First-principles data

Crystal & Symmetry & System & Functional & Remark & Substitutional energy [eV] \\
\hline
Pt2SSe3 & P3m1 & Te substituting for Se (site 1 of 3), 1 in 12 & LDA & doubtful: it includes the strain energy of another functional's geometry & 0.23 \\